Relaxed structures from a DFT study of one Ca atom on free-standing graphene with a six-atom hole (one ring) whose 6 rim atoms each carry one F

They can include metastable forms and reference structures, such as a clean host or a free molecule. Learned potentials proposed many of the starting structures, and made any amorphous part.

A slab (C66CaF6), relaxed in r2SCAN+rVV10:
73
Lattice="14.7285 0 0 -7.3642 12.7552 0 0 0 14" pbc="T T F"
C -0.001 7.088 6.024
C -1.232 7.793 6.019
C 1.23 7.793 6.015
C -1.228 9.212 6.026
C 1.225 9.211 6.023
C -0.001 9.925 6.019
C -2.46 7.083 6.112
C 2.459 7.083 6.105
C -0.001 11.343 6.112
C -2.465 5.672 6.219
C -0.001 5.678 6.156
C 2.463 5.672 6.215
C -3.686 7.787 6.219
C 3.684 7.785 6.214
C -2.448 9.916 6.159
C 2.446 9.916 6.154
C -1.223 12.053 6.22
C 1.219 12.053 6.219
F 1.365 0.789 6.305
F 13.361 0.79 6.305
C -1.234 4.983 6.258
C 1.233 4.981 6.26
C -3.668 9.195 6.262
C 3.666 9.196 6.257
F 7.363 11.178 6.303
C -2.433 11.333 6.263
C 2.432 11.332 6.257
C 6.142 0.711 6.396
C 8.585 0.71 6.396
C 7.362 1.421 6.415
C 3.685 4.966 6.393
C 11.041 4.964 6.396
C 4.911 5.668 6.412
C 9.814 5.668 6.414
C 4.905 7.08 6.392
C 9.819 7.08 6.394
C 4.93 1.422 6.543
C 9.795 1.421 6.544
C 4.916 2.839 6.53
C 7.362 2.836 6.471
C 9.809 2.84 6.534
C 6.14 3.546 6.479
C 8.586 3.546 6.483
C 3.694 3.559 6.541
C 11.03 3.56 6.544
C 6.137 4.96 6.468
C 8.588 4.96 6.471
C 7.362 5.664 6.479
C 7.363 7.077 6.528
C 6.128 7.776 6.539
C 8.596 7.774 6.541
C 3.706 0.703 6.634
C 11.019 0.704 6.631
C 2.548 1.471 6.617
C 12.177 1.472 6.614
C 2.463 2.86 6.632
C 12.264 2.859 6.632
C -1.241 3.601 6.604
C 1.238 3.603 6.608
C 6.119 9.192 6.628
C 8.607 9.193 6.631
C 7.364 9.812 6.613
C -4.866 9.881 6.608
C 4.862 9.881 6.604
C -3.626 12.028 6.61
C 3.625 12.028 6.602
C -0.002 3.099 6.944
C -4.682 11.205 6.945
C 4.679 11.207 6.941
Ca 0.001 0 7.904
F -0.001 2.128 7.982
F -5.524 11.691 7.985
F 5.522 11.691 7.977

A slab (C66CaF6), relaxed in r2SCAN+rVV10:
73
Lattice="14.7285 0 0 -7.3642 12.7552 0 0 0 14" pbc="T T F"
F 13.338 0.886 5.044
F 7.431 11.11 5.027
F 1.404 0.817 5.165
C 1.21 7.787 5.342
C -1.238 9.201 5.349
C 1.208 9.202 5.325
C -0.017 9.911 5.331
C -2.474 7.076 5.417
C -0.016 7.084 5.362
C 2.441 7.076 5.409
C -1.243 7.787 5.351
C 3.665 7.784 5.442
C 3.661 9.203 5.398
C 7.359 9.813 5.443
C -2.464 9.909 5.43
C 2.434 9.91 5.359
C -0.017 11.334 5.393
C 2.436 11.326 5.396
C 1.208 12.04 5.434
C 11.022 0.694 5.544
C 12.178 1.469 5.46
C -1.243 4.967 5.51
C 1.21 4.967 5.521
C -2.478 5.665 5.494
C -0.016 5.669 5.454
C 2.445 5.665 5.505
C -3.698 7.777 5.48
C -3.685 9.196 5.485
C 6.111 9.2 5.535
C 4.867 9.936 5.521
C -2.46 11.322 5.495
C -1.237 12.042 5.483
C 3.674 12.004 5.524
C 6.128 0.698 5.63
C 8.573 0.697 5.57
C 7.35 1.406 5.64
C 9.8 1.412 5.619
C 2.514 1.454 5.591
C 3.667 4.96 5.646
C 11.028 4.96 5.631
C 4.892 5.665 5.648
C 4.889 7.078 5.575
C 9.809 7.071 5.62
C 6.122 7.783 5.614
C 8.58 9.183 5.642
C 3.678 0.703 5.722
C 4.904 1.413 5.728
C 2.447 2.836 5.735
C 4.898 2.829 5.732
C 7.348 2.828 5.693
C 9.799 2.827 5.671
C 12.243 2.841 5.665
C 3.675 3.542 5.74
C 6.126 3.538 5.71
C 8.57 3.537 5.69
C 11.017 3.543 5.688
C -1.248 3.567 5.718
C 1.211 3.567 5.743
C 6.122 4.952 5.695
C 8.572 4.95 5.697
C 7.347 5.655 5.688
C 9.803 5.661 5.657
C 7.346 7.074 5.663
C 8.576 7.771 5.672
C -4.9 9.893 5.691
C 4.88 11.321 5.732
C -3.672 12.022 5.719
C -0.021 2.995 6.021
C -4.783 11.24 5.995
F -0.022 1.862 6.781
F -5.762 11.803 6.761
Ca 6.692 12.361 7.009
F 6.481 12.228 8.973

A slab (C66CaF6), relaxed in r2SCAN+rVV10:
73
Lattice="14.7285 0 0 -7.3642 12.7552 0 0 0 14" pbc="T T F"
F 13.804 0.548 5.035
Ca 14.06 0.391 6.992
F 1.607 0.945 7.216
F 7.352 10.892 7.201
C 2.59 1.509 7.977
C 7.353 9.756 7.958
C 3.702 0.727 8.25
C -3.679 9.208 8.236
C 8.585 9.184 8.234
C -4.907 9.914 8.242
C -2.457 9.921 8.239
C -2.45 11.336 8.241
C -3.676 12.047 8.25
C 12.257 1.427 8.28
C 2.474 2.857 8.279
C 1.226 3.567 8.334
C 1.222 4.979 8.299
C -0.008 5.676 8.314
C 2.454 5.678 8.343
C -2.462 7.085 8.332
C -0.007 7.094 8.283
C 2.449 7.089 8.306
C -3.687 7.79 8.333
C -1.232 7.798 8.278
C 1.218 7.799 8.269
C 3.673 7.789 8.333
C -1.228 9.212 8.26
C 1.216 9.213 8.278
C 3.662 9.206 8.283
C 6.126 9.183 8.258
C -0.006 9.922 8.276
C 2.444 9.923 8.303
C 4.888 9.908 8.314
C -0.003 11.344 8.332
C -1.226 12.052 8.338
C -1.232 4.966 8.374
C -2.466 5.672 8.413
C -4.84 11.296 8.385
C 2.447 11.338 8.364
C 1.219 12.053 8.409
C 6.137 0.708 8.484
C 8.583 0.71 8.548
C 11.049 0.745 8.479
C 4.914 1.428 8.469
C 4.911 2.841 8.531
C 12.243 2.813 8.484
C 0.007 2.937 8.546
C -1.242 3.55 8.462
C 3.69 3.554 8.477
C 3.676 4.972 8.479
C 11.04 4.966 8.549
C 4.901 5.673 8.542
C 4.896 7.084 8.469
C 7.358 7.081 8.516
C 9.819 7.085 8.475
C 6.131 7.782 8.46
C 8.584 7.784 8.454
C 4.824 11.278 8.53
C 3.668 12.055 8.45
C 7.357 1.416 8.58
C 9.81 1.424 8.598
C 7.358 2.839 8.639
C 9.809 2.839 8.634
C 6.136 3.549 8.614
C 11.035 3.546 8.6
C 6.132 4.963 8.611
C 8.584 4.963 8.635
C 7.358 5.665 8.607
C 9.816 5.674 8.575
C 8.582 3.548 8.655
F -5.949 11.934 8.814
F 5.985 11.857 8.949
F 0.085 1.642 8.965
